K3TmNb2O8 (P-3m1) by r2SCAN meta-GGA => me* 1.20 m_e
CuCr5S8 (F-43m) by r2SCAN meta-GGA => zz component of the Cu electric-field-gradient tensor in its principal axis system 0.00 ×10²¹ V/m²
Zr2MnFe (Fm-3m) by r2SCAN meta-GGA => Fermi-level density of states 1.08 per eV per atom
SmPdSb2 (P4/nmm) by r2SCAN meta-GGA => plasma frequency 4.21 eV, rms band velocity at the Fermi level 5.26 ×10⁵ m/s, ρλ 16.5 ×10⁻¹⁶ Ω m², plasma frequency along the direction where it is lowest 2.58 eV, Drude plasma energy (maximum over directions) 4.82 eV, resistivity scaling figure of merit ρλ for the best axis 12.7 ×10⁻¹⁶ Ω m²